## single adsorbed copper atom on (111)-oriented platinum strained 1.5% in biaxial tension
GGA-PBEsol results
shortest distance to an Pt atom at the transition state of the lowest-barrier hop: 2.40 Å
height above the topmost atom of the clean surface at the saddle point of the lowest-barrier hop: 1.80 Å
q_Bader at the saddle point of the easiest hop: 0.33 e
unsigned Hirshfeld spin moment of the adatom in the transition state for the easiest hop: 0.00 μ_B